Calculated properties

Formula; System; Theory; Remark; Result
amorphous Al2O3 film surface with an areal OH density of 7.2/nm²; "reaction O-H* + MoOCl4 → O-MoOCl3* + HCl at a full inhibitor layer of acetylacetone (enol) (bound by Hacac + OH* → C5H7O2* + H2O; 3.6 per nm²), A = 1.11 nm², P = 10 Pa"; transition-state theory on rev-vdW-DF2//r²SCAN+rVV10; "not checked against measurements; a product has no bond to the surface, and might desorb; from a constrained structure, not a true saddle; one patch of a glass that a learned potential made; the slab has a lower form; with estimated vibrations"; log10 of the reverse rate constant in s⁻¹ at 400 °C 11.2
TiN(100) (clean surface); reaction RuO4 → RuO2* + O* + O* (in which further bonds part too), A = 1.16 nm², P = 10 Pa; transition-state theory on optB88-vdW//r²SCAN+rVV10; "r2SCAN+rVV10 missed its lab check on sticking probabilities; a higher saddle may lie on the way; a structure isn't fully relaxed; other bonds change too"; log10 of the reverse rate constant in s⁻¹ at 250 °C 3.9
clean (110) facet of Mo; "reaction C4H7O* → C3H7* + CO* at a full inhibitor layer of butanoic acid (bound by nPrCOOH → C4H7O* + O* + ½ H2; 3.9 per nm²), supercell area of 1.54 nm²"; transition-state theory on rev-vdW-DF2//r²SCAN+rVV10; "r2SCAN+rVV10 missed its lab check on layers' densities and losses; the products may lie far above their lowest places"; log10 of the reverse rate constant in s⁻¹ at 250 °C 12.9
bare W(110); "reaction HfCp(NMe2)3 → C11H22HfN3* + H* (by C-H scission; HfCp(NMe2)3 = (cyclopentadienyl)tris(dimethylamido)hafnium) at a full inhibitor layer of hexafluoroacetylacetone (enol) (bound by Hhfac → C5HO2F6* + ½ H2; 2.0 per nm²), 1.48 nm² cell, gas at 10 Pa"; transition-state theory on rev-vdW-DF2//r²SCAN+rVV10; "not checked against measurements; a product has no bond to the surface, and might desorb; with estimated vibrations"; log10 of the reverse rate constant in s⁻¹ at 250 °C 2.5
amorphous SiO2 with 4.1 OH per nm²; "reaction [C4H9O3P]H* + Hf(NMe2)4 → [C4H9O3P]Hf(NMe2)3* + HNMe2 (Hf(NMe2)4 = tetrakis(dimethylamido)hafnium) at a full inhibitor layer of butylphosphonic acid (bound by BuPO3H2 + OH* → PC4H10O3* + H2O; 3.4 per nm²), 1.45 nm² cell, gas at 10 Pa"; transition-state theory on r²SCAN+rVV10; "not checked against measurements; a chelated product may be lower; from a constrained structure, not a true saddle; one patch of a glass that a learned potential made; the slab has a lower form; the top may be a constrained point on the way into the layer; with estimated vibrations"; log10 of the reverse rate constant in s⁻¹ at 250 °C -6.5
clean (0001) facet of Ru; "reaction [C2H3O2]* + TiCl4 → Cl* + [C2H3O2]TiCl3* at a full inhibitor layer of acetic acid (bound by AcOH → C2H3O2* + ½ H2; 7.6 per nm²), A = 1.57 nm², P = 10 Pa"; transition-state theory on r²SCAN+rVV10; "not checked against measurements; a chelated product may be lower; a product has no bond to the surface, and might desorb; with estimated vibrations"; log10 of the reverse rate constant in s⁻¹ at 250 °C -8.5
amorphous HfO2 film surface with an areal OH density of 6.7/nm²; "reaction Hf(NEtMe)4 → HfC12H32N4(H)* (in which the surface's O-H bond parts, with what it took from the surface in brackets; Hf(NEtMe)4 = tetrakis(ethylmethylamido)hafnium) at a full inhibitor layer of trimethoxy(propyl)silane (bound by Si(nPr)(OMe)3 + H* → SiC5H13O2* + CH4O; 2.5 per nm²), A = 1.19 nm², P = 10 Pa"; transition-state theory on ωB97M-V//r²SCAN+rVV10; "not checked against measurements; an unconfirmed saddle; one patch of a glass that a learned potential made; other bonds change too; with estimated vibrations"; log10 of the reverse rate constant in s⁻¹ at 250 °C 2.4
clean (111) facet of Cu; "reaction Hf(NMe2)4 → C8H23HfN4* + H* (by C-H scission; Hf(NMe2)4 = tetrakis(dimethylamido)hafnium) at a full inhibitor layer of CF3COOH (bound by CF3COOH → C2O2F3* + ½ H2; 6.1 per nm²), A = 1.48 nm², P = 10 Pa"; transition-state theory on r²SCAN+rVV10; "not checked against measurements; a higher saddle may lie on the way; a product has no bond to the surface, and might desorb; a surface atom is drawn up, over an unknown barrier; an unconfirmed saddle; the inhibitors move aside, over an unknown barrier; with estimated vibrations"; log10 of the reverse rate constant in s⁻¹ at 250 °C -7.5